DFT results

With r²SCAN, we obtain for the Σ35 (513)[11-2] symmetric tilt grain boundary in fcc Cu (pulled along its normal at 0 K with the lateral lattice held, 40-site bicrystal 4.4 Å across at its narrowest with boundaries 12 Å apart, 450 eV cutoff, strain counted from the clean bicrystal's length) (remark: not fully relaxed) a radius of the largest void, to the nearest nucleus (at 27% strain) of 3.0 Å and a largest lateral slip between neighbouring atoms (at 27% strain) of 2.4 Å.
Calculations on the Σ7 (321)[-111] symmetric tilt grain boundary in bcc W (pulled along its normal at 0 K with the lateral lattice held, 60-site bicrystal 5.5 Å across at its narrowest with boundaries 13 Å apart, 450 eV cutoff, strain counted from the clean bicrystal's length) with r²SCAN (remark: not fully relaxed) yield a radius of the largest void, to the nearest nucleus (at 18% strain) of 3.2 Å and a largest lateral slip between neighbouring atoms (at 18% strain) of 2.3 Å.
Calculations on Hg-substituted Σ7 (321)[-111] symmetric tilt GB of fcc Al (one Hg atom per 0.30 nm² of boundary, pulled along its normal at 0 K with the lateral lattice held, 52-site bicrystal 4.9 Å across at its narrowest with boundaries 14 Å apart, strain counted from the clean bicrystal's length) with r²SCAN (remark: not fully relaxed) yield a radius of the largest void, to the nearest nucleus (at 21% strain) of 3.2 Å and a largest lateral slip between neighbouring atoms (at 21% strain) of 2.3 Å.
With r²SCAN, we obtain for the Σ3 (111)[1-10] symmetric tilt grain boundary in fluorite NiSi2 (pulled along its normal at 0 K with the lateral lattice held, 30-site bicrystal 3.8 Å across at its narrowest with boundaries 16 Å apart, 450 eV cutoff, strain counted from the clean bicrystal's length) (remark: not fully relaxed) a radius of the largest void, to the nearest nucleus (at 12% strain) of 2.9 Å and a largest lateral slip between neighbouring atoms (at 12% strain) of 0.2 Å.